DFT results

According to r2SCAN+rVV10, ferroelectric t-PbTiO$_{3}$(001) (P4mm) between (001)-oriented platinum plates with no voltage across them (25 cation planes thick, ending in PbO, fcc Pt strained to fit the film, abrupt single-domain model, planes counted from the interface that the polarization points away from) (remark: not checked against measurements) has an out-of-plane polar cation-anion offset in cation plane 19 of 0.46 Å, an out-of-plane polar cation-anion offset in cation plane 20 of 0.33 Å, an out-of-plane polar cation-anion offset in cation plane 21 of 0.46 Å, an out-of-plane polar cation-anion offset in cation plane 22 of 0.33 Å, an out-of-plane polar cation-anion offset in cation plane 23 of 0.46 Å and an out-of-plane polar cation-anion offset in cation plane 24 of 0.34 Å.

At the r2SCAN+rVV10 level, a shorted SrRuO$_{3}$(001)/BaTiO$_{3}$(001)/SrRuO$_{3}$(001) MFM stack (tetragonal P4mm ferroelectric, RuO$_{2}$ electrode termination) (25 cation planes thick, ending in BaO, cubic perovskite SrRuO3 strained to fit the film, abrupt single-domain model, planes counted from the interface that the polarization points away from) (remark: not checked against measurements) shows an out-of-plane polar cation-anion offset in cation plane 19 of 0.09 Å, an out-of-plane polar cation-anion offset in cation plane 20 of 0.11 Å, an out-of-plane polar cation-anion offset in cation plane 21 of 0.09 Å, an out-of-plane polar cation-anion offset in cation plane 22 of 0.11 Å, an out-of-plane polar cation-anion offset in cation plane 23 of 0.09 Å and an out-of-plane polar cation-anion offset in cation plane 24 of 0.09 Å.